{"formula": "La2PtNi3", "sg": "R-3m", "case": "in the Ca2PtNi3 lattice", "xc": "DFT (PBEsol)", "density of states within about 0.2 eV of the Fermi energy [states/eV per atom]": 0.571, "G_H [GPa]": 57.97, "E_VRH [GPa]": 156.8, "elastic stiffness coefficient c11 [GPa]": 261.4, "elastic stiffness coefficient c12 [GPa]": 139.3, "elastic stiffness coefficient c13 [GPa]": 133.8}